compound, symmetry, system, functional, remark, result
TbZn3(100) slab, "Pnma, No. 62", "top layer TbZn, then Zn", r2SCAN, -, electron work function 3.5 eV
NiMo0.25W0.75O4, "P2/c, No. 13", configurationally random alloy, HSE06, -, computed band-gap energy 3.6 eV
beta-Ga2O3, -, (N_O + Ga_i) complex, PBE0, N_O–Ga_i(+4) may not be converged, transition level ε(+4/+2) measured from the VBM 1.03 eV
distorted-rutile NbO2, "I4_1/a, No. 88", "C_O, site 16f at 0.01 0.37 0.99", DD-RSH-CAM, "further charges may be stable; The perfect crystal gains by a distortion that a defect or a carrier set off in another calculation, so it is probably unstable at 0 K, and these numbers are for the undistorted form", "zero-phonon line (ZPL) for hole capture at q = -1 0.92 eV; relaxation energy for hole capture in charge state -1 0.56 eV; ⟨ħω⟩ (h⁺ capture, initial q = -1) 62 meV; lower-bound Huang-Rhys factor for capture of a hole by the defect with charge -1 9.0; classical barrier for nonradiative hole capture in charge state -1 0.06 eV"
hexagonal BN, -, V_B, HSE06, -, transition level ε(−2/−3) measured from the VBM 4.19 eV; transition level ε(−2/−3) measured down from the CBM 1.32 eV
MgB2C2(112) slab, "Cmce, No. 64", "top layer half a layer of B4C2, then C, from the bulk band edges", HSE06, -, ionization potential 5.2 eV
Y2MgVO6(001) slab, "P2_1/c, No. 14", "top layer 1.5 O (out of 2 O), then MgV, from the bulk band edges", r2SCAN+U, -, electron affinity χ 3.4 eV
monoclinic ZrO2, P21/c, Mg on Zr's site next to interstitial H, HSE06, the host may rearrange around Mg_Zr–H_i(+1), transition level ε(+1/−1) measured from the VBM 1.10 eV; transition level ε(+1/−1) measured down from the CBM 4.11 eV